Simulation summary

r2SCAN+rVV10 shifted to the HSE06 gap predicts that Ba₅Sb₂AsO in Cmc2₁ has a long-wavelength limit of the optical refractive index n∞ of 3.20, a high-frequency dielectric constant ε∞ of 10.2, a n(589 nm) of 3.16, a birefringence Δn at long wavelengths of 0.811, a refractive-index anisotropy at 589 nm of 0.531 and an optical absorption edge at 1 μm⁻¹ (direct transitions only) of 0.69 eV. r2SCAN shifted to the HSE06 gap predicts that La2PdO4 in P4/ncc has a long-wavelength limit of the optical refractive index n∞ of 2.15, a high-frequency dielectric constant ε∞ of 4.63, a n(589 nm) of 2.22, a birefringence Δn at long wavelengths of 0.050, a refractive-index anisotropy at 589 nm of 0.056 and a constringence of 21. r2SCAN+rVV10 shifted to the HSE06 gap gives KNaSe in Pnma a long-wavelength limit of the optical refractive index n∞ of 1.94, a high-frequency dielectric constant ε∞ of 3.78, a n(589 nm) of 2.04, a birefringence Δn at long wavelengths of 0.020, a refractive-index anisotropy at 589 nm of 0.027 and a constringence of 13. r2SCAN shifted to the HSE06 gap predicts that NaPrP2S6 in P21/c has a long-wavelength limit of the optical refractive index n∞ of 2.33, a high-frequency dielectric constant ε∞ of 5.42, a n(589 nm) of 2.44, a birefringence Δn at long wavelengths of 0.096, a refractive-index anisotropy at 589 nm of 0.110 and a constringence of 17. r2SCAN+U shifted to the HSE06 gap gives CoReF6 in R-3 a long-wavelength limit of the optical refractive index n∞ of 1.61, a high-frequency dielectric constant ε∞ of 2.58, a n(589 nm) of 1.63, a birefringence Δn at long wavelengths of 0.008, a refractive-index anisotropy at 589 nm of 0.010 and a constringence of 45. r2SCAN+rVV10 shifted to the HSE06 gap gives C₁₂H₁₀CuN₄O₄ in P2₁/c a long-wavelength limit of the optical refractive index n∞ of 1.82, a high-frequency dielectric constant ε∞ of 3.30, a n(589 nm) of 1.87, a birefringence Δn at long wavelengths of 0.288, a refractive-index anisotropy at 589 nm of 0.322 and a constringence of 21. r2SCAN+rVV10 shifted to the HSE06 gap gives C₁₅H₁₄CuIN₆O₂ in P-1 a long-wavelength limit of the optical refractive index n∞ of 1.85, a high-frequency dielectric constant ε∞ of 3.41, a n(589 nm) of 1.93, a birefringence Δn at long wavelengths of 0.297, a refractive-index anisotropy at 589 nm of 0.337 and an optical absorption edge at 1 μm⁻¹ (direct transitions only) of 2.65 eV. r2SCAN+rVV10 shifted to the HSE06 gap gives C₈H₂₀AgBiI₅N in P-1 a long-wavelength limit of the optical refractive index n∞ of 2.04, a high-frequency dielectric constant ε∞ of 4.16, a n(589 nm) of 2.16, a birefringence Δn at long wavelengths of 0.037, a refractive-index anisotropy at 589 nm of 0.057 and a constringence of 11. r2SCAN+rVV10 shifted to the HSE06 gap predicts that InBr in Cmcm has a long-wavelength limit of the optical refractive index n∞ of 2.72, a high-frequency dielectric constant ε∞ of 7.40, a n(589 nm) of 3.14, a birefringence Δn at long wavelengths of 0.316, a refractive-index anisotropy at 589 nm of 0.521 and an optical absorption edge at 1 μm⁻¹ (direct transitions only) of 1.71 eV. Experiment gives it an electronic permittivity of 6.5. r2SCAN+U+rVV10 shifted to the HSE06 gap predicts that Na₆VBr₈ in Fm-3m has a long-wavelength limit of the optical refractive index n∞ of 1.70, a high-frequency dielectric constant ε∞ of 2.88, a n(589 nm) of 1.72, a constringence of 39, an optical absorption edge at 1 μm⁻¹ (direct transitions only) of 6.00 eV and a theoretical optical absorption onset relative to Eg of 1.87 eV. r2SCAN shifted to the HSE06 gap predicts that K₃AgPu₂O₉ in P-3m1 has a long-wavelength limit of the optical refractive index n∞ of 2.53, a high-frequency dielectric constant ε∞ of 6.41, a n(589 nm) of 3.11, a birefringence Δn at long wavelengths of 0.050, a refractive-index anisotropy at 589 nm of 0.299 and an optical absorption edge at 1 μm⁻¹ (direct transitions only) of 2.12 eV. r2SCAN+rVV10 shifted to the HSE06 gap predicts that BaSn2P2 in P42mc has a long-wavelength limit of the optical refractive index n∞ of 3.27, a high-frequency dielectric constant ε∞ of 10.7, a n(589 nm) of 4.15, a birefringence Δn at long wavelengths of 0.278, a refractive-index anisotropy at 589 nm of 0.381 and an optical absorption edge at 1 μm⁻¹ (direct transitions only) of 1.68 eV. r2SCAN shifted to the HSE06 gap gives Rb₄LaNp₃O₁₂ in Im-3m a long-wavelength limit of the optical refractive index n∞ of 2.01, a high-frequency dielectric constant ε∞ of 4.06, a n(589 nm) of 2.08, a constringence of 18, an optical absorption edge at 1 μm⁻¹ (direct transitions only) of 2.96 eV and a theoretical optical absorption onset relative to Eg of 0.07 eV. r2SCAN shifted to the HSE06 gap predicts that BaPt(SO₄)₂ in C2/m has a long-wavelength limit of the optical refractive index n∞ of 1.68, a high-frequency dielectric constant ε∞ of 2.81, a n(589 nm) of 1.69, a birefringence Δn at long wavelengths of 0.090, a refractive-index anisotropy at 589 nm of 0.098 and a constringence of 53. r2SCAN+U shifted to the HSE06 gap predicts that Li2Fe2TiO5 in P1 has a long-wavelength limit of the optical refractive index n∞ of 2.25, a high-frequency dielectric constant ε∞ of 5.08, a n(589 nm) of 2.50, a birefringence Δn at long wavelengths of 0.051, a refractive-index anisotropy at 589 nm of 0.098 and an optical absorption edge at 1 μm⁻¹ (direct transitions only) of 2.37 eV. r2SCAN+rVV10 shifted to the HSE06 gap predicts that CdSe in P6₃mc has a long-wavelength limit of the optical refractive index n∞ of 2.48, a high-frequency dielectric constant ε∞ of 6.13, a n(589 nm) of 2.67, a birefringence Δn at long wavelengths of 0.003, a refractive-index anisotropy at 589 nm of 0.013 and an optical absorption edge at 1 μm⁻¹ (direct transitions only) of 1.58 eV. When CdSe (wurtzite, P63mc) is measured, the refractive index is 2.55 (at 860 nm), the electronic permittivity is 6.35 and the size of the birefringence is 0.019 (single crystal). r2SCAN shifted to the HSE06 gap gives Dion–Jacobson layered perovskite CsSr₂Nb₃O₁₀ a long-wavelength limit of the optical refractive index n∞ of 2.04, a high-frequency dielectric constant ε∞ of 4.15, a n(589 nm) of 2.09, a birefringence Δn at long wavelengths of 0.044, a refractive-index anisotropy at 589 nm of 0.038 and a constringence of 26. r2SCAN shifted to the HSE06 gap gives Sr₃MoO₆ in P2₁/c a long-wavelength limit of the optical refractive index n∞ of 2.08, a high-frequency dielectric constant ε∞ of 4.32, a n(589 nm) of 2.16, a birefringence Δn at long wavelengths of 0.021, a refractive-index anisotropy at 589 nm of 0.025 and a constringence of 18. r2SCAN shifted to the HSE06 gap+SOC predicts that LaPoI in Pmmn has a long-wavelength limit of the optical refractive index n∞ of 2.57, a high-frequency dielectric constant ε∞ of 6.62, a n(589 nm) of 3.47, a birefringence Δn at long wavelengths of 0.349, a refractive-index anisotropy at 589 nm of 1.361 and an optical absorption edge at 1 μm⁻¹ (direct transitions only) of 2.00 eV. r2SCAN+rVV10 shifted to the HSE06 gap gives C₁₂H₁₀Cl₂N₂O₆ in P-1 a long-wavelength limit of the optical refractive index n∞ of 1.80, a high-frequency dielectric constant ε∞ of 3.25, a n(589 nm) of 1.85, a birefringence Δn at long wavelengths of 0.429, a refractive-index anisotropy at 589 nm of 0.482 and a constringence of 22. r2SCAN shifted to the HSE06 gap gives Cs₂KGaH₆ in Fm-3m a long-wavelength limit of the optical refractive index n∞ of 1.87, a high-frequency dielectric constant ε∞ of 3.50, a n(589 nm) of 1.93, a constringence of 21, an optical absorption edge at 1 μm⁻¹ (direct transitions only) of 4.18 eV and a theoretical optical absorption onset relative to Eg of 1.34 eV. r2SCAN+U+rVV10 shifted to the HSE06 gap gives CrF3·9H2O in R3 a long-wavelength limit of the optical refractive index n∞ of 1.43, a high-frequency dielectric constant ε∞ of 2.04, a n(589 nm) of 1.44, a birefringence Δn at long wavelengths of 0.009, a refractive-index anisotropy at 589 nm of 0.010 and a constringence of 76. r2SCAN+rVV10 shifted to the HSE06 gap predicts that Sr₂TeBrCl in C2/m has a long-wavelength limit of the optical refractive index n∞ of 1.90, a high-frequency dielectric constant ε∞ of 3.61, a n(589 nm) of 1.97, a birefringence Δn at long wavelengths of 0.070, a refractive-index anisotropy at 589 nm of 0.092 and a constringence of 17. r2SCAN shifted to the HSE06 gap gives Tl₂PbMo₂O₈ in R-3m a long-wavelength limit of the optical refractive index n∞ of 2.15, a high-frequency dielectric constant ε∞ of 4.63, a n(589 nm) of 2.22, a birefringence Δn at long wavelengths of 0.014, a refractive-index anisotropy at 589 nm of 0.029 and a constringence of 22.